C4H2N2O4 in P212121 by r²SCAN+rVV10 -> electron effective mass along [001] 2.8 m_0, electron effective mass along b 7.1 m_0, effective electron mass in the a direction 12 m_0
Sb2OSeS in C2/m by r²SCAN+rVV10 -> C44 41.2 GPa, C55 9.6 GPa, C66 14.5 GPa, C15 -1.1 GPa, C25 -7.8 GPa, C35 -6.6 GPa
β-vanadyl phosphate by r2SCAN meta-GGA -> bulk-to-shear modulus ratio 1.34, longitudinal sound velocity v_L 5.59 km s⁻¹, transverse wave speed c_T 3.42 km s⁻¹, Debye-averaged speed of sound 3.77 km s⁻¹, Debye temperature 492 K, amorphous limit of the lattice thermal conductivity 1.3 W/m-K
aluminum (Al) in I4/mmm by r2SCAN meta-GGA -> imaginary part of the interband dielectric function at 0.5 eV 37, imaginary part of the interband dielectric function at 0.75 eV 20, imaginary part of the interband dielectric function at 1 eV 24, imaginary part of the interband dielectric function at 1.25 eV 73, imaginary part of the interband dielectric function at 1.5 eV 39, imaginary part of the interband dielectric function at 2 eV 13
AuEuP in P63/mmc by r2SCAN meta-GGA -> volume-normalised absorption cross-section of a small spherical particle in water over 400–700 nm 12 μm²/μm³, volume-normalised absorption cross-section of a small spherical particle in water over 700–1350 nm 5.5 μm²/μm³
RhCs2O3 in Cmcm by HSE06 hybrid DFT -> calculated energy gap 2.08 eV
Y3PdZn2 in P4/mmm by r2SCAN meta-GGA -> average volume per atom 22.1 Å3/atom
Rh2CaO4 in Fd-3m by r²SCAN + spin-orbit coupling -> SOC-induced valence-band spin splitting 0.00 meV, α (VB spin splitting) 0.00 eV Å, conduction-band spin splitting 0.00 meV, CB spin-splitting coefficient α 0.00 eV Å